surface of HS–Si–NH–Si(O)–PH2 dimers subjected to a strain of −0.5% by Quantum ESPRESSO (PBE, equivalent core) -> Si(2p) core-electron binding energy shift at the left atom 1.19 eV, ΔBE(Si 2p, right atom) 1.45 eV
surface of HO–Si–NH–Si(O)–OCH3 dimers subjected to a strain of +0.5% by VASP (PBE, half hole) -> Si(2p) core-electron binding energy shift at the left atom 1.45 eV, ΔBE(Si 2p, right atom) 1.87 eV
HO–Si–O–Si(O)–OCH3 dimers at −1% strain by Quantum ESPRESSO (PBE, equivalent core) -> Si(2p) core-electron binding energy shift at the left atom 1.91 eV, ΔBE(Si 2p, right atom) 2.34 eV
H3CO-Si-Si(O)-H dimer structure (ε = +1%) by Quantum ESPRESSO (PBE, equivalent core) -> Si(2p) core-electron binding energy shift at the left atom 0.66 eV
F–Si–Si(O)(O)–CH3 dimers at −1% strain by VASP (PBE, initial state) -> Si(2p) core-electron binding energy shift at the left atom 0.71 eV, ΔBE(Si 2p, right atom) 1.13 eV
Cl–Si–Si–Cl dimers at −1% strain by r2SCAN ΔSCF with a full core hole -> Si(2p) core-electron binding energy shift at the left atom 0.78 eV, ΔBE(Si 2p, right atom) 0.78 eV
H3C–Si–CH2–Si–CH3 dimers at +0.5% strain by VASP (PBE, half hole) -> Si(2p) core-electron binding energy shift at the left atom 0.49 eV, ΔBE(Si 2p, right atom) 0.49 eV
H2N–Si(NH)–Si–NH2 surface dimer under +1% strain by r2SCAN ΔSCF with a full core hole -> Si(2p) core-electron binding energy shift at the left atom 0.93 eV, ΔBE(Si 2p, right atom) 0.59 eV